Computed values

Q: What does r2SCAN meta-GGA give for BaCoRuH₆ (space group Cc, No. 9)?
A: The largest local moment is 2.06 μ_B, the saturation magnetic polarisation Js is 0.00 T and the lowest energy among non-FM spin configurations, referenced to FM is -15 meV per magnetic atom.

Task: estimate the r2SCAN meta-GGA result for GdTaNb₃C₅ (space group R3m, No. 160).
Answer: largest local moment 6.91 μ_B, saturation magnetic polarisation Js 0.67 T, magnitude of the spin polarisation P at the Fermi energy 2 % and lowest energy among non-FM spin configurations, referenced to FM 6 meV per magnetic atom

Task: estimate the r2SCAN+rVV10 result for K₂OsI₆ (space group I4/mmm, No. 139).
Answer: largest local moment 1.21 μ_B, saturation magnetic polarisation Js 0.00 T and lowest energy among non-FM spin configurations, referenced to FM -26.9 meV per magnetic atom

Q: What does HSE06 hybrid DFT give for MgNiO(OH)F (space group P3m1)?
A: The largest local moment is 1.69 μ_B and the saturation magnetic polarisation Js is 0.00 T.

Q: What does r2SCAN meta-GGA give for Ti₃Fe₃Si₂B (space group P-62m, No. 189)?
A: The largest local moment is 1.75 μ_B, the saturation magnetic polarisation Js is 0.00 T, the magnitude of the spin polarisation P at the Fermi energy is 0.0 % and the lowest energy among non-FM spin configurations, referenced to FM is -124 meV per magnetic atom.

Q: What does r2SCAN meta-GGA give for Cu₂IrO₃ (space group C2/m, No. 12)?
A: The largest local moment is 0.72 μ_B, the saturation magnetic polarisation Js is 0.16 T, the magnitude of the spin polarisation P at the Fermi energy is 88 % and the lowest energy among non-FM spin configurations, referenced to FM is 18 meV per magnetic atom.

Q: What does r2SCAN meta-GGA give for Ra₂TiTaO₆ (space group Fm-3m, No. 225)?
A: The largest local moment is 0.56 μ_B, the saturation magnetic polarisation Js is 0.08 T, the magnitude of the spin polarisation P at the Fermi energy is 76 % and the lowest energy among non-FM spin configurations, referenced to FM is 12 meV per magnetic atom.

Task: estimate the r2SCAN+U result for Cr2TiSnO8 (space group Imm2).
Answer: largest local moment 1.85 μ_B, saturation magnetic polarisation Js 0.37 T, magnitude of the spin polarisation P at the Fermi energy 100 % and lowest energy among non-FM spin configurations, referenced to FM 18.6 meV per magnetic atom

Task: estimate the r2SCAN meta-GGA result for MgMn₄BeAs₄ (space group P222, No. 16).
Answer: largest local moment 4.11 μ_B, saturation magnetic polarisation Js 0.00 T and lowest energy among non-FM spin configurations, referenced to FM -422 meV per magnetic atom

Q: What does r2SCAN meta-GGA give for Mn₂HfSb (space group I4/mmm, No. 139)?
A: The largest local moment is 3.82 μ_B, the saturation magnetic polarisation Js is 1.06 T, the magnitude of the spin polarisation P at the Fermi energy is 19 % and the lowest energy among non-FM spin configurations, referenced to FM is 23 meV per magnetic atom.

Q: What does r2SCAN+U give for CsFeSiO4 (space group F-43m)?
A: The largest local moment is 3.80 μ_B, the saturation magnetic polarisation Js is 0.00 T and the lowest energy among non-FM spin configurations, referenced to FM is -19 meV per magnetic atom.

Q: What does r2SCAN+U give for CaYMn₂O₆ (space group P2₁/m, No. 11)?
A: The largest local moment is 3.15 μ_B, the saturation magnetic polarisation Js is 0.75 T, the magnitude of the spin polarisation P at the Fermi energy is 100 % and the lowest energy among non-FM spin configurations, referenced to FM is 41 meV per magnetic atom.